[r²SCAN+rVV10] barium sulphide (Pm-3m), (110) face, top layer BaS, then BaS: E − E_VBM of occupied surface states = 0.50 eV, mean tensile surface stress (τ11 + τ22)/2 = 1.0 N/m
[r²SCAN with HSE06 band edges] CaIn2F8 (C2/m), O_F center, 8j site at (0.14, 0.19, 0.32) (remark: further charges may be stable): no. of unpaired e⁻ (charge +3) = 0.00, no. of unpaired e⁻ (charge +2) = 1, no. of unpaired e⁻ (charge +1) = 0.00, no. of unpaired e⁻ (charge 0) = 1, no. of unpaired e⁻ (charge -1) = 0.00
[r²SCAN+rVV10 with HSE06 band edges] BaB2Se4 (Cc), N_Se center, 4a (0.31, 0.05, 0.79) (remark: further charges may be stable): no. of unpaired e⁻ (charge 0) = 1, no. of unpaired e⁻ (charge -1) = 0.00
[DFT-r2SCAN] TmP5 (P21/m), (10-2) surface, ending in half a plane of P over TmP2: specific surface energy = 0.95 J/m^2
[r²SCAN with HSE06 band edges] Cu2TiSe3 (C2/m), As on Se's site, site 4i at 0.24 0 0.21, in the growth that favours it most: energy of defect formation with the Fermi level at the gap centre = 0.44 eV
[DFT-r2SCAN] Sr2SiO3Cl2 (I4/m), (101) surface, ending in Sr over OCl: specific surface energy = 0.63 J/m^2
[r²SCAN+U+rVV10] CdI2-type TiCl2 (P-3m1), (11-22) surface, ending in half a plane of Cl over Ti, 2 Cl and Ti, from the bulk band edges: EA = 2.94 eV
[r²SCAN+rVV10] HgTcBr4 (P-1): E_exf = 11.3 meV Å⁻², exfoliation energy E_exf = 50 meV/atom, exfoliation energy from a more stable stacking = 13.6 meV Å⁻²